DFT results

Ir₂Si (Pnma, orthorhombic), (100) surface, terminated by Ir over Ir by r²SCAN => work function 4.81 eV
Li4Ca2MgSi2N6 (C2/m), Cr on Mg's site, in the growth that favours it most by r²SCAN with HSE06 band edges (remark: further charges may be stable) => formation energy with Fermi level at valence band top (charge -2) 9.62 eV
VSbO₂F₆ (P1̄, triclinic) by r²SCAN+rVV10 => formation energy -2.55 eV per atom
Ca₃Au₃In (Pnma, orthorhombic), (101) surface, terminated by Ca over Ca and Au₂In and, on the other side, terminated by Ca over Ca and In by r²SCAN => mean surface energy 0.79 J/m², mean tensile surface stress averaged over directions 0.7 N/m
CaB₄S₇ (Pmn2₁, orthorhombic), point defect N(S), 4b (0.24 0.84 0.51), allowed μ_i giving the lowest defect E_form by r²SCAN with HSE06 band edges (remark: further charges may be stable) => formation energy with Fermi level in mid gap 1.35 eV
Li₄Ca(BO₃)₂ (Pnnm, orthorhombic), point defect v(O), 4g (0.07, 0.65, 0) by r²SCAN with HSE06 band edges (remark: further charges may be stable) => transition level above valence band (+2/+1) 3.02 eV, transition level below conduction band (+2/+1) 3.66 eV, transition level above valence band (+1/0) 3.37 eV, transition level below conduction band (+1/0) 3.31 eV
Na₂PdCl₄ (P4/ncc, tetragonal), (101) surface, terminated by Cl over Cl, from the bulk band edges by HSE => ionization potential 7.31 eV
baddeleyite (ZrO₂), Sr(Zr)–Mg(Zr) complex by HSE (remark: the host may rearrange around Mg_Zr–Sr_Zr(0); the host may rearrange around Sr_Zr(0)) => binding energy (positive if they attract) (Mg_Zr(0) + Sr_Zr(0) → Mg_Zr–Sr_Zr(0)) 0.92 eV